Simulation summary

| formula | space group | case | theory | result |
|---|---|---|---|---|
| (10-10) ScTiNi surface | No. 189 | 14.5 Å thin film | DFT-PBEsol | average nearest-neighbor distance 2.428 Å; separation of the film's two opposite outermost atomic planes 13.29 Å; minimum interatomic distance 2.236 Å |
| CaYAgS3 | No. 11 | - | DFT-PBEsol | electron effective mass 0.41 m_e |
| (101) Zr5RuFe4 surface | No. 123 | 12.4 Å thin film | DFT-HSE06 | density of electronic states g(E) within roughly 0.2 eV on either side of the Fermi level 0.467 states/eV per atom; spin polarization P close to the Fermi level 5.66 %; maximum local spin moment 3.187 μ_B |
| (110) Sc4PdAg3 surface | No. 123 | 7.1 Å thin film | HSE03 | density of electronic states g(E) within roughly 0.2 eV on either side of the Fermi level 0.819 states/eV per atom |